We ran r2SCAN on LaRu₂Si₂ [I4/mmm, #139] and found that its density is 7.39 g/cm³, its energy above competing phases is -106 meV/atom, its cohesive energy is 6.11 eV/atom and its states at Fermi level is 0.37 per eV per atom.
We ran r2SCAN on EuGa₁₄SiAs₁₆ [I4̄2m, #121] and found that its density is 5.19 g/cm³, its energy above competing phases is 79 meV/atom and its cohesive energy is 3.31 eV/atom.
When CoGaSn [F4̄3m, #216] is calculated with r2SCAN, the density is 8.09 g/cm³, the energy above competing phases is 127 meV/atom, the cohesive energy is 3.61 eV/atom and the states at Fermi level is 0.64 per eV per atom.
We ran r2SCAN on TaAsO4 [P21/c] and found that its density is 6.55 g/cm³, its energy above competing phases is -5 meV/atom and its cohesive energy is 6.00 eV/atom.
We ran r2SCAN+rVV10 on Ir(HF₂)₃ [Im3̄, #204] and found that its density is 3.82 g/cm³, its energy above competing phases is 91 meV/atom and its cohesive energy is 3.53 eV/atom.
When Cu₅O₄(O₂) [P1̄, #2] is calculated with r2SCAN+U+rVV10, the density is 6.41 g/cm³ and the energy above competing phases is 103 meV/atom.
We ran r2SCAN+rVV10 on Cd2Hf3S8 [P4332] and found that its density is 5.49 g/cm³, its energy above competing phases is 62 meV/atom and its cohesive energy is 5.07 eV/atom.
We ran r2SCAN+rVV10 on In2TeSe2 [C2] and found that its density is 6.17 g/cm³ and its cohesive energy is 3.19 eV/atom.
We ran r2SCAN+rVV10 on KBa₈Cu₈P₈ [P2/m, #10] and found that its density is 5.11 g/cm³, its energy above competing phases is 30 meV/atom, its cohesive energy is 4.04 eV/atom and its states at Fermi level is 0.15 per eV per atom.
When LiSr₂Zn₂As₃ [P6₃/mmc, #194] is calculated with r2SCAN+rVV10, the density is 4.96 g/cm³, the energy above competing phases is 14 meV/atom and the cohesive energy is 3.21 eV/atom.
When RbHfAsS [Pmmn, #59] is calculated with r2SCAN, the density is 5.03 g/cm³, the cohesive energy is 4.56 eV/atom and the states at Fermi level is 0.005 per eV per atom.
When SrDy₃Si₄ [P2₁/m, #11] is calculated with r2SCAN, the density is 6.26 g/cm³, the energy above competing phases is 37 meV/atom and the states at Fermi level is 0.49 per eV per atom.